{"compound": "Cr₂Cu₃Ge", "space_group": "P6₃/mmc", "method": "MS2", "remark": "not the ground state", "density of states within about 0.4 eV of the Fermi energy [states/eV per atom]": 0.603, "spin polarization around the Fermi energy [%]": 29.19, "largest on-site spin moment [μ_B]": 3.631}
{"compound": "IrCo6Pt", "space_group": "P-6m2", "method": "BEEF-vdW", "net magnetic moment μ [Bohr magnetons per atom]": 1.38}
{"compound": "RbIrS₂", "space_group": "P3̄m1", "method": "HSE", "incompressibility [GPa]": 78}
{"compound": "CaPbTe₂", "space_group": "P4/mmm", "method": "GGA-PBEsol", "average electron effective mass [m_e]": 0.13}